Calculated properties

At the PET-OMat-S (machine-learned potential) level, TiBi2FeO6 [R-3] (-3% biaxial strain in the (0001) plane) shows a strain energy of 17.55 meV per atom and a half-trace of the in-plane stress tensor (compression negative) of -7.166 GPa.